formula; space group; theory; result
trigonal NbW2; P-3m1; r2SCAN meta-GGA; "interband imaginary permittivity ε″ at 3 eV 22; interband imaginary permittivity ε″ at 5 eV 21"
La6RhP2S3; C2/m; r2SCAN+rVV10; "interband imaginary permittivity ε″ at 0.5 eV 41; interband imaginary permittivity ε″ at 0.75 eV 25; interband imaginary permittivity ε″ at 1 eV 15; interband imaginary permittivity ε″ at 1.25 eV 8.0; interband imaginary permittivity ε″ at 1.5 eV 3.4; interband imaginary permittivity ε″ at 2 eV 4.7"
tetragonal Ti3WGa2; P4/mmm; r2SCAN meta-GGA; "interband imaginary permittivity ε″ at 0.5 eV 24; interband imaginary permittivity ε″ at 0.75 eV 37; interband imaginary permittivity ε″ at 1 eV 31; interband imaginary permittivity ε″ at 1.25 eV 28; interband imaginary permittivity ε″ at 1.5 eV 31; interband imaginary permittivity ε″ at 2 eV 27"
orthorhombic BaNiZrS3; Cmcm; r2SCAN meta-GGA; "interband imaginary permittivity ε″ at 3 eV 4.2; interband imaginary permittivity ε″ at 5 eV 5.7"
Y3InO; P4/nmm; r2SCAN meta-GGA; "interband imaginary permittivity ε″ at 3 eV 8.6; interband imaginary permittivity ε″ at 5 eV 5.8"
rhombohedral Ni2As3; R-3c; r2SCAN meta-GGA; "interband imaginary permittivity ε″ at 3 eV 21; interband imaginary permittivity ε″ at 5 eV 6.9"
monoclinic NiRh3Se8; C2/m; r2SCAN+rVV10; "interband imaginary permittivity ε″ at 3 eV 14; interband imaginary permittivity ε″ at 5 eV 5.6"
tetragonal Y2Cu3AgGa4; P-4m2; r2SCAN meta-GGA; "interband imaginary permittivity ε″ at 0.5 eV 47; interband imaginary permittivity ε″ at 0.75 eV 36; interband imaginary permittivity ε″ at 1 eV 28; interband imaginary permittivity ε″ at 1.25 eV 20; interband imaginary permittivity ε″ at 1.5 eV 18; interband imaginary permittivity ε″ at 2 eV 9.7"
CrPd3Pt4; I4/mmm; r2SCAN meta-GGA; "interband imaginary permittivity ε″ at 3 eV 12; interband imaginary permittivity ε″ at 5 eV 4.8"
CoPt; C2/m; r2SCAN meta-GGA; "interband imaginary permittivity ε″ at 3 eV 15; interband imaginary permittivity ε″ at 5 eV 6.4"
orthorhombic ZrTiRu; Imma; r2SCAN meta-GGA; "interband imaginary permittivity ε″ at 0.5 eV 64; interband imaginary permittivity ε″ at 0.75 eV 59; interband imaginary permittivity ε″ at 1 eV 51; interband imaginary permittivity ε″ at 1.25 eV 45; interband imaginary permittivity ε″ at 1.5 eV 37; interband imaginary permittivity ε″ at 2 eV 26"
BaLaRh2In4; Amm2; r2SCAN meta-GGA; "interband imaginary permittivity ε″ at 3 eV 13; interband imaginary permittivity ε″ at 5 eV 6.9"
tetragonal La2YGaN; P4/mmm; r2SCAN meta-GGA; "interband imaginary permittivity ε″ at 3 eV 10; interband imaginary permittivity ε″ at 5 eV 8.9"
tetragonal CaLa2YRh; P4/mmm; r2SCAN meta-GGA; "interband imaginary permittivity ε″ at 0.5 eV 62; interband imaginary permittivity ε″ at 0.75 eV 43; interband imaginary permittivity ε″ at 1 eV 27; interband imaginary permittivity ε″ at 1.25 eV 22; interband imaginary permittivity ε″ at 1.5 eV 17; interband imaginary permittivity ε″ at 2 eV 15"
tetragonal Sc2ZrSnC; P4/mmm; r2SCAN meta-GGA; "interband imaginary permittivity ε″ at 0.5 eV 4.6; interband imaginary permittivity ε″ at 0.75 eV 3.4; interband imaginary permittivity ε″ at 1 eV 12; interband imaginary permittivity ε″ at 1.25 eV 18; interband imaginary permittivity ε″ at 1.5 eV 18; interband imaginary permittivity ε″ at 2 eV 16"
Pd7Ge2Sb; I4/mmm; r2SCAN meta-GGA; "interband imaginary permittivity ε″ at 0.5 eV 45; interband imaginary permittivity ε″ at 0.75 eV 40; interband imaginary permittivity ε″ at 1 eV 33; interband imaginary permittivity ε″ at 1.25 eV 25; interband imaginary permittivity ε″ at 1.5 eV 20; interband imaginary permittivity ε″ at 2 eV 19"